Computed values

formula, space group, case, method, thermopower at 300 K for a doping level of 1e+18 cm⁻³ [μV K⁻¹], thermopower at 300 K for a doping level of 1e+19 cm⁻³ [μV K⁻¹], thermopower at 300 K for a doping level of 1e+20 cm⁻³ [μV K⁻¹], thermopower at 300 K for a doping level of 1e+21 cm⁻³ [μV K⁻¹]
orthorhombic WO₂F₂ (tungsten difluoride dioxide), Pmc2₁, conduction electrons, HSE06 + spin-orbit coupling, -549, -350, -155, -23
rhombohedral Al₂(CN₂)₃, R3̄c, free holes, HSE06 + spin-orbit coupling, 695, 497, 303, 130